Calculated properties

[SG4] CaRuZn [No. 12], Zr(Ca) center, 1 in every 12 substituted: mean density of states in a window of roughly ±0.4 eV centred on E_F = 0.674 states/eV per atom
[DFT-HSE06] Ca2InGaN2 [P4mm], neutral Ga vacancy, 24-atom cell: mean density of states in a window of roughly ±0.4 eV centred on E_F = 0.205 states/eV per atom
[DFT-PBEsol] Ba2AgGa3 [No. 69], Rb(Ba) center (next to 2 Ag and 10 Ga), 1 in every 8 substituted: mean density of states in a window of roughly ±0.4 eV centred on E_F = 0.732 states/eV per atom
[SOGGA] RuCo5Cu2 [No. 187], Ni(Cu) center, x_Ni = 25%: mean density of states in a window of roughly ±0.4 eV centred on E_F = 1.044 states/eV per atom, electron spin polarization in an energy window around E_F = -35.37 %, cell spin magnetic moment = 16.2 μ_B, largest on-site spin moment = 1.647 μ_B
[r2SCAN+SOC] Y4ScSe4 [No. 87], Lu(Y) center, 1 in every 16 substituted: mean density of states in a window of roughly ±0.4 eV centred on E_F = 0.631 states/eV per atom
[r2SCAN+rVV10] ordered CdPtSi0.25Ge0.75 [No. 6]: mean density of states in a window of roughly ±0.4 eV centred on E_F = 0.305 states/eV per atom
[r2SCAN+SOC] LaYAuZn [P4mm], neutral Y vacancy, 32-atom cell: mean density of states in a window of roughly ±0.4 eV centred on E_F = 0.735 states/eV per atom
[r2SCAN+SOC] PtCu3 [No. 194]: mean density of states in a window of roughly ±0.4 eV centred on E_F = 0.396 states/eV per atom
[rev-vdW-DF2] ordered W0.5Mo0.5Ru2Ir [No. 38]: mean density of states in a window of roughly ±0.4 eV centred on E_F = 0.710 states/eV per atom
[DFT-HSE06] Ti7C2N5 [R-3m], O substituting for N (site 2 of 3), 20% O: mean density of states in a window of roughly ±0.4 eV centred on E_F = 0.329 states/eV per atom
[DFT-r2SCAN] ZrCoSiGe [R3m]: mean density of states in a window of roughly ±0.4 eV centred on E_F = 0.530 states/eV per atom
[vdW-DF-cx] CrCo2Zn2 [No. 139], neutral H(i) center, 25 atoms/cell: mean density of states in a window of roughly ±0.4 eV centred on E_F = 0.723 states/eV per atom
[WC] CrNi2Rh [P4/mmm]: mean density of states in a window of roughly ±0.4 eV centred on E_F = 1.278 states/eV per atom, electron spin polarization in an energy window around E_F = 50.35 %, largest on-site spin moment = 1.909 μ_B
[DFT-PBEsol] MnCo3Se4 [No. 215], neutral Se(Co) center, 32 atoms/cell: mean density of states in a window of roughly ±0.4 eV centred on E_F = 0.830 states/eV per atom, electron spin polarization in an energy window around E_F = -4.85 %, cell spin magnetic moment = 3.963 μ_B, largest on-site spin moment = 1.398 μ_B
[MS1] Ta2PdS6 [No. 12], Zr(Ta) center, 1 in every 6 substituted: mean density of states in a window of roughly ±0.4 eV centred on E_F = 0.216 states/eV per atom
[BEEF-vdW] ditungsten boride [No. 140], O(B) center, x_O = 12.5%: mean density of states in a window of roughly ±0.4 eV centred on E_F = 0.614 states/eV per atom
[BEEF-vdW] PdGeSe4 [P-1]: mean density of states in a window of roughly ±0.4 eV centred on E_F = 0.372 states/eV per atom
[HISS] La5SnGe2 [No. 69], neutral v(La) center (8-fold site), 32 atoms/cell: mean density of states in a window of roughly ±0.4 eV centred on E_F = 0.676 states/eV per atom
[OFR2] Sr2NiAuN [No. 123], neutral v(N) center, 30 atoms/cell: mean density of states in a window of roughly ±0.4 eV centred on E_F = 0.545 states/eV per atom
[DFT-r2SCAN] SrPt2CuSi2 [No. 164], Pb(Si) center, 1 in every 8 substituted: mean density of states in a window of roughly ±0.4 eV centred on E_F = 0.314 states/eV per atom
[r2SCAN+D3(BJ)-ATM] CaSc2Zr3N6 [No. 2]: mean density of states in a window of roughly ±0.4 eV centred on E_F = 0.199 states/eV per atom
[DFT-r2SCAN] ZnGa5O8 [No. 119], neutral v(Ga) center (6-fold site), 28 atoms/cell: mean density of states in a window of roughly ±0.4 eV centred on E_F = 0.329 states/eV per atom
[AM05] Ta3V3RhNi [R3]: mean density of states in a window of roughly ±0.4 eV centred on E_F = 1.021 states/eV per atom
[DFT (LDA)] SrNiAl2 [No. 160]: mean density of states in a window of roughly ±0.4 eV centred on E_F = 0.584 states/eV per atom
[DFT-PBEsol] Sc2Se [P63/mmc], S substituting for Se, 1 in 8: mean density of states in a window of roughly ±0.4 eV centred on E_F = 1.286 states/eV per atom
[DFT-r2SCAN] CuBi, Ge substituting for Bi (11-fold site) in a sheet, 1 in 16: mean density of states in a window of roughly ±0.4 eV centred on E_F = 0.314 states/eV per atom
[DFT (LDA)] LaNi2Al5 [No. 71], Cu(Ni) center, 1 in every 8 substituted: mean density of states in a window of roughly ±0.4 eV centred on E_F = 0.346 states/eV per atom
[DFT-PBEsol] Co5Al6 [No. 12], Fe(Co) center (14-fold site), 1 in every 15 substituted: mean density of states in a window of roughly ±0.4 eV centred on E_F = 0.495 states/eV per atom
[DFT-HSE06] U3Au3Sn4 [No. 220] (remark: not the ground state): mean density of states in a window of roughly ±0.4 eV centred on E_F = 0.402 states/eV per atom, electron spin polarization in an energy window around E_F = -32.86 %, largest on-site spin moment = 2.070 μ_B
[DFT-r2SCAN] BaMgPdZn [R3m], neutral Ba vacancy, 32-atom cell: mean density of states in a window of roughly ±0.4 eV centred on E_F = 0.507 states/eV per atom
[DFT-r2SCAN] Hf4CoBi2 [No. 15], Ru(Co) center, 1 in every 4 substituted: mean density of states in a window of roughly ±0.4 eV centred on E_F = 0.674 states/eV per atom
[SG4] La6RuNi4Al3Sn [No. 187], neutral Ru(Al) center, 30 atoms/cell (remark: doubtful: the average over energy may be far from the value at the Fermi level itself, and can even change the other way): mean density of states in a window of roughly ±0.4 eV centred on E_F = 0.860 states/eV per atom